DFT results

Q: What does PBE0-D3(BJ)//ωB97X-D3(BJ) give for dissociative electron ionisation of an isolated RhHCl2 molecule giving neutral RhCl2, H⁺ and 2 outgoing electrons (remark: not checked against measurements; a ground state's spin is unsure)?
A: The thermodynamic threshold energy at 0 K is 15.90 eV.

Task: estimate the ωB97M-V//ωB97X-D3(BJ) result for the gas-phase dissociative ionization e⁻ + SiMeF3 → SiF3 + CH3⁺ + 2 e⁻ (remark: not checked against measurements).
Answer: thermodynamic threshold energy at 0 K 14.17 eV

Task: estimate the B2GP-PLYP-D3(BJ)//ωB97X-D3(BJ) result for the gas-phase dissociative ionization e⁻ + SbH2(OEt) → SbH(OEt) + H⁺ + 2 e⁻ (remark: not checked against measurements).
Answer: thermodynamic threshold energy at 0 K 16.24 eV

Task: estimate the PBE0-D3(BJ)//ωB97X-D3(BJ) result for the gas-phase dissociative ionization e⁻ + SnCl3(OPh) → SnCl3⁺ + OPh + 2 e⁻ (remark: not checked against measurements).
Answer: thermodynamic threshold energy at 0 K 10.87 eV

Q: What does r²SCAN-D4//ωB97X-D3(BJ) give for the gas-phase dissociative electron attachment e⁻ + BCpCl2 → BCl2 + Cp⁻ (remark: not checked against measurements)?
A: The thermodynamic threshold energy at 0 K is 1.62 eV.

Q: What does CCSD(T)//ωB97X-D3(BJ) give for the gas-phase ion-pair formation e⁻ + tBuCOOH → (CH3)3CCO2⁺ (as loosely held pieces) + H⁻ + e⁻ (parent molecule: pivalic acid) (remark: not checked against measurements)?
A: The thermodynamic threshold energy at 0 K is 9.70 eV.

Task: estimate the ωB97M-V//ωB97X-D3(BJ) result for the gas-phase dissociative electron attachment e⁻ + Mg(NEtMe)(OH) → Mg(NEtMe)⁻ + OH (remark: not checked against measurements).
Answer: thermodynamic threshold energy at 0 K 3.58 eV

Task: estimate the B2GP-PLYP-D3(BJ)//ωB97X-D3(BJ) result for the gas-phase dissociative electron attachment e⁻ + PtHMe3 → PtMe3 + H⁻ (remark: not checked against measurements).
Answer: thermodynamic threshold energy at 0 K 1.80 eV

Task: estimate the CCSD(T)//ωB97X-D3(BJ) result for the electron-induced heterolytic cleavage ReBr4 → ReBr3⁺ + Br⁻ in the gas phase (remark: not checked against measurements).
Answer: thermodynamic threshold energy at 0 K 7.36 eV

Task: estimate the PBE0-D3(BJ)//ωB97X-D3(BJ) result for dissociative electron ionisation of an isolated SbH2(SiH3) molecule giving neutral SbH(SiH3), H⁺ and 2 outgoing electrons (remark: not checked against measurements).
Answer: thermodynamic threshold energy at 0 K 16.33 eV

Q: What does PBE0-D3(BJ)//ωB97X-D3(BJ) give for the gas-phase dissociative electron attachment e⁻ + InCl(NMe2) → InCl + NMe2⁻ (remark: not checked against measurements)?
A: The thermodynamic threshold energy at 0 K is 0.13 eV.

Task: estimate the B2GP-PLYP-D3(BJ)//ωB97X-D3(BJ) result for the gas-phase ion-pair formation e⁻ + W(CO)4(NCMe) → W(CO)3(NCMe)⁻ + CO⁺ + e⁻ (NCMe: acetonitrile) (remark: not checked against measurements).
Answer: thermodynamic threshold energy at 0 K 14.37 eV